Simulation summary

3C-SiC [F-43m], B on C's site next to a vacancy of C, 3C polytype, charge 0, spin 1/2, about Cs symmetry, nucleus: C with 4 Si at 1.86 to 1.89 Å, 3.72 Å from the atom with the most spin, mean of 2 alike
functional: HSE06
principal ¹³C hyperfine value (smallest in size): 12.6 MHz
principal ¹³C hyperfine value (middle in size): 12.7 MHz
principal ¹³C hyperfine value (largest in size): 21.0 MHz
core-polarization part of the isotropic ¹³C hyperfine coupling: -2.47 MHz